the reaction HCOOH* → COOH* + H* on Ru(10-15) precovered with 1.2 dmbd per nm², 1.69 nm² cell, dmbd: 2,3-dimethylbutadiene; rev-vdW-DF2 (remark: this method missed its lab check on clean surfaces' barriers; the clean surface was searched harder than the layer; the clean surface's cell may differ in width; the clean surface's value is doubtful); energy of the transition state less that on the clean surface, both relative to the gas: 0.26 eV